* Ag4Te3SeS2 [Cm]: DFT (r2SCAN) avg. NN distance (Te) 2.477 Å, avg. NN distance (Se) 2.567 Å
* monoclinic Ga$_2$Te$_4$S [C2/m, monoclinic]: r2SCAN+D3(BJ) avg. NN distance (Te) 2.607 Å, avg. NN distance (S) 2.762 Å
* triclinic ordered BTe$_{0.75}$Se$_{0.25}$S [P1, triclinic]: HSE06+D3 avg. NN distance (Te) 2.131 Å
* BeAg2SnTe3S [P1]: hybrid DFT (HSE06) avg. NN distance (Te) 2.466 Å